DFT results

At the the study of adsorption in HSE06 (starting from r2SCAN+rVV10's structures) level, Cs$_{2}$AsTe$_{3}$(11$\bar{1}$) surface (space group P2$_{1}$/c) shows an E$_{ads}$(H) from HSE06 of 0.68 eV. According to the study of adsorption in HSE06 (starting from r2SCAN's structures), Co$_{2}$Sr$_{3}$O$_{6}$(11$\bar{2}$0) surface (space group R$\bar{3}$c) has an E$_{ads}$(H) from HSE06 of -1.61 eV. At the the study of adsorption in HSE06 (starting from r2SCAN's structures) level, InZn$_{2}$Ca(001) surface (space group Pmma) shows an E$_{ads}$(H) from HSE06 of -0.213 eV, a CO adsorption energy (HSE06) of -0.35 eV and a ΔE$_{ads}$(H) − ΔE$_{ads}$(CO) (HSE06) of 0.14 eV. According to the study of adsorption in HSE06 (starting from r2SCAN's structures), ZrPbO$_{3}$(100) surface (space group Amm2) has an E$_{ads}$(H) from HSE06 of 0.02 eV. According to the study of adsorption in HSE06 (starting from r2SCAN's structures), Pd$_{4}$S(112) surface (space group P$\bar{4}$2$_{1}$c) has an E$_{ads}$(H) from HSE06 of -0.67 eV. According to the study of adsorption in HSE06 (starting from r2SCAN's structures), GaInAg$_{2}$Te$_{4}$(110) surface (space group I$\bar{4}$) has an E$_{ads}$(H) from HSE06 of 0.08 eV. At the the study of adsorption in HSE06 (starting from r2SCAN+rVV10's structures) level, InCdAgSe$_{3}$(110) surface (space group C222$_{1}$) (slab: large) (remark: at this coverage) shows an E$_{ads}$(H) from HSE06 of 1.59 eV. According to the study of adsorption in HSE06 (starting from r2SCAN's structures), the (100) surface of Cu2CdSiSe2S2 (space group C2) has an E$_{ads}$(H) from HSE06 of 1.45 eV. At the the study of adsorption in HSE06 (starting from r2SCAN's structures) level, the (11-22) surface of Hf5Si3N (space group P63/mcm) shows an E$_{ads}$(H) from HSE06 of -1.22 eV. According to the study of adsorption in HSE06 (starting from r2SCAN's structures), W$_{3}$B$_{2}$(201) surface (space group P4/mbm) has an E$_{ads}$(H) from HSE06 of -0.782 eV. According to the study of adsorption in HSE06 (starting from r2SCAN+rVV10's structures), MgAg$_{2}$GeSe$_{4}$(110) surface (space group I$\bar{4}$) (remark: at this coverage) has an E$_{ads}$(H) from HSE06 of 0.94 eV. According to the study of adsorption in HSE06 (starting from r2SCAN's structures), Zn$_{2}$Pd$_{8}$Sb(51$\bar{1}$) surface (space group C2/m) has an E$_{ads}$(H) from HSE06 of -0.52 eV, an E$_{ads}$(S) from HSE06 of -0.898 eV and a hydrogen adsorption energy minus sulfur adsorption energy with the HSE06 hybrid functional of 0.38 eV. According to the study of adsorption in HSE06 (starting from r2SCAN's structures), the (100) surface of lautite (CuAsS) (space group Pnma) (remark: at this coverage) has an E$_{ads}$(H) from HSE06 of 0.37 eV and a hydrogen adsorption energy minus sulfur adsorption energy with the HSE06 hybrid functional of -0.40 eV. According to the study of adsorption in HSE06 (starting from r2SCAN's structures), Ti$_{2}$N(001) surface (space group P4/nmm) has an E$_{ads}$(H) from HSE06 of -0.94 eV, an OH adsorption energy (HSE06) of -1.857 eV and a ΔE$_{ads}$(H) − ΔE$_{ads}$(OH) (HSE06) of 0.92 eV. According to the study of adsorption in HSE06 (starting from r2SCAN+rVV10's structures), CdHgTeSe(11$\bar{2}$0) surface (space group R3m) (remark: at this coverage) has an E$_{ads}$(H) from HSE06 of 1.16 eV. According to the study of adsorption in HSE06 (starting from r2SCAN's structures), In$_{2}$GeTe(110) surface (space group I$\bar{4}$2d) has an E$_{ads}$(H) from HSE06 of 0.18 eV. According to the study of adsorption in HSE06 (starting from r2SCAN+rVV10's structures), CuPt-ordered Ga$_{0.5}$Al$_{0.5}$As(11$\bar{2}$0) surface has an E$_{ads}$(H) from HSE06 of 0.73 eV. According to the study of adsorption in HSE06 (starting from r2SCAN+rVV10's structures), the (110) surface of BeGeP2 (space group I-42d) has an E$_{ads}$(H) from HSE06 of -0.52 eV. At the the study of adsorption in HSE06 (starting from r2SCAN's structures) level, the (112) surface of Pd5GaP (space group P4/mmm) shows an E$_{ads}$(H) from HSE06 of -0.75 eV. At the the study of adsorption in HSE06 (starting from r2SCAN+rVV10's structures) level, beta-LiAsSe$_{2}$(010) surface (remark: at this coverage) shows an E$_{ads}$(H) from HSE06 of 1.03 eV. According to the study of adsorption in HSE06 (starting from r2SCAN+rVV10's structures), InBiTe$_{2}$(0001) surface (space group R$\bar{3}$m) (remark: at this coverage) has an E$_{ads}$(H) from HSE06 of 0.89 eV. According to the study of adsorption in HSE06 (starting from r2SCAN's structures), NbCuO$_{3}$(110) surface (space group C2/m) has an E$_{ads}$(H) from HSE06 of 0.32 eV. At the the study of adsorption in HSE06 (starting from r2SCAN's structures) level, AlSiCN(110) surface (space group Pmn2$_{1}$) (slab: large) shows an E$_{ads}$(H) from HSE06 of -1.04 eV. At the the study of adsorption in HSE06 (starting from r2SCAN+rVV10's structures) level, HgAg$_{4}$Ge$_{2}$S$_{7}$(010) surface (space group Cc) shows an E$_{ads}$(H) from HSE06 of -0.44 eV. According to the study of adsorption in HSE06 (starting from r2SCAN's structures), ReSbO$_{6}$(01$\bar{1}$2) surface (space group R$\bar{3}$) has an E$_{ads}$(H) from HSE06 of -0.95 eV. According to the study of adsorption in HSE06 (starting from r2SCAN's structures), C40 TaSi$_{2}$(0001) surface has an E$_{ads}$(H) from HSE06 of -0.439 eV. According to the study of adsorption in HSE06 (starting from r2SCAN's structures), spinel MgY$_{2}$Te$_{4}$(111) surface (remark: at this coverage) has an E$_{ads}$(H) from HSE06 of 0.57 eV. At the the study of adsorption in HSE06 (starting from r2SCAN's structures) level, InPd$_{2}$La$_{2}$(201) surface (space group P4/mbm) shows an E$_{ads}$(H) from HSE06 of -0.48 eV, an E$_{ads}$(S) from HSE06 of -2.174 eV and a hydrogen adsorption energy minus sulfur adsorption energy with the HSE06 hybrid functional of 1.70 eV. At the the study of adsorption in HSE06 (starting from r2SCAN+rVV10's structures) level, ZnMg$_{2}$P$_{2}$(11$\bar{2}$0) surface (space group P3m1) shows an E$_{ads}$(H) from HSE06 of 0.51 eV. At the the study of adsorption in HSE06 (starting from r2SCAN's structures) level, Ag$_{17}$Cu$_{23}$(001) surface (space group P1) (remark: on one of two sides that nearly tie) shows an E$_{ads}$(H) from HSE06 of -0.24 eV and a hydrogen adsorption energy minus sulfur adsorption energy with the HSE06 hybrid functional of 0.84 eV. At the the study of adsorption in HSE06 (starting from r2SCAN's structures) level, Ir$_{2}$PrB$_{2}$(111) surface (space group Fddd) shows an E$_{ads}$(H) from HSE06 of -0.82 eV, an E$_{ads}$(S) from HSE06 of -2.209 eV and a hydrogen adsorption energy minus sulfur adsorption energy with the HSE06 hybrid functional of 1.39 eV. According to the study of adsorption in HSE06 (starting from r2SCAN's structures), Hf$_{5}$MgN$_{6}$(131) surface (space group C2/m) has an E$_{ads}$(H) from HSE06 of -0.64 eV, an E$_{ads}$(S) from HSE06 of -1.91 eV and a hydrogen adsorption energy minus sulfur adsorption energy with the HSE06 hybrid functional of 1.27 eV.